First-principles data

Compound  Symmetry  System  Functional  Remark  Result
Ti3W3Al2C4  P-3m1  neutral Ti vacancy defect (Vac_Ti) (6-fold site), 48-atom host supercell  r2SCAN  -  density of states within about 0.4 eV of the Fermi level 0.360 states/eV per atom
Sr2CaMgF8  I4/mmm  -  SevenNet-0 (machine-learned potential)  doubtful: the cell and its end members may not have kept one structure  energy of mixing from SrCaF4 and SrMgF4 in the P4/mmm structure 3.118 meV/atom